{"formula": "IKO6Pt", "sg": "P312, no. 149", "xc": "LDA", "elastic stiffness c13 [GPa]": 32.62, "elastic stiffness c33 [GPa]": 47.82, "elastic stiffness c44 [GPa]": 22.50, "νH": 0.300, "longitudinal acoustic velocity (polycrystalline average) [km/s]": 4.279, "transverse elastic wave velocity in the polycrystal [km/s]": 2.287}
{"formula": "CaVNiAs2", "sg": "I-4m2", "xc": "r2SCAN", "elastic stiffness c13 [GPa]": 52.41, "elastic stiffness c33 [GPa]": 73.62, "elastic stiffness c44 [GPa]": 12.53, "largest local magnetic moment (spin contribution) [μ_B]": 1.522, "νH": 0.346, "longitudinal acoustic velocity (polycrystalline average) [km/s]": 4.364}